Computed values

Calculations on InScLi$_{2}$Te$_{4}$ in Fdd2 with DFT (r2SCAN) yield an energy of mixing ΔE$_{mix}$ (reference states: LiScTe$_{2}$ and LiInTe$_{2}$, both in space group Pnnm) of 12.96 meV/atom. Calculations on In$_{3}$ScLi$_{4}$Te$_{8}$ in C2/m with MS0 (remark: doubtful: it includes the strain energy of another functional's geometry) yield an energy of mixing ΔE$_{mix}$ (reference states: LiScTe$_{2}$ and LiInTe$_{2}$, both in space group Pnnm) of 8.717 meV/atom.